First-principles data

compound & space group & method & result \\
\hline
TlF-I & P4/nmm & HSE06 hybrid DFT & theoretical smallest direct gap 3.88 eV \\
PtCoP & P4/nmm, no. 129 & GGA-PBEsol & bulk resistivity at room temperature 25 μΩ·cm \\